Al3B4N6As [R3m], +1.6% biaxial strain parallel to (0001), zero out-of-plane strain; MS-PBEl; density of states within about 0.4 eV of the Fermi level 0.051 states/eV per atom; energy relative to the unstrained cell 6.556 meV/atom; mean in-plane stress, positive in tension 7.655 GPa
La8Sb3As2S3 [C2/m], [001] axis strained by +1%, remaining dimensions unchanged; r²SCAN; density of states within about 0.4 eV of the Fermi level 0.379 states/eV per atom; energy relative to the unstrained cell 1.068 meV/atom; uniaxial stress, positive in tension 1.117 GPa